DFT-PBEsol run on Ga diffusion along the coincidence interface of Rh(111) with Ti-terminated TiN(111), matched at 16:13 surface cells, rotated by 13.9°, TiN strained by -0.4% and -0.4% (remark: the same calculation in r2SCAN missed its lab check; an idealized interface) finished: relative energy of substitutional Ga, referenced to the most stable Ga state there = 0.00 eV